Calculated properties

crystal & system & functional & remark & Gibbs energy rise at 25 °C (between the two points that set ωB97M-V's barrier) [kJ/mol] \\
\hline
cleavage of the Si-Si linkage in the Si cluster model SiH3-SiH3 by aqueous F⁻ & 1 M etchant, 6 more waters treated explicitly, associative channel & B3LYP-D4/C-PCM & this method missed its lab check; rough, as its top isn't a saddle & 105.3 \\